Task: estimate the mBEEF result for Ni3AuSn2 (P3m1).
Answer: mean density of states in a window of roughly ±0.4 eV centred on EF 0.638 states/eV per atom

Q: What does DFT-HSE06 give for copper germanium telluride (Cm) (ordered, space group Cm) (remark: doubtful: it includes the strain energy of another functional's geometry)?
A: The formation enthalpy is -0.12 eV atom⁻¹.
Experiment gives Cu2GeTe3 (phase not stated) a formation enthalpy of -92 kJ/mol (298 K, EMF).

Q: What does DD-PBE0 give for yttrium oxytelluride (I4/mmm)?
A: The computed min. direct gap is 3.200 eV.

Task: estimate the DFT (LDA) result for WSe2 (P-6m2).
Answer: effective mass of electrons 0.53 m0